Formula	Symmetry	Method	Bulk modulus [GPa]
Mg<sub>6</sub>ZnMnO<sub>8</sub>	P4/mmm	r2SCAN+U	167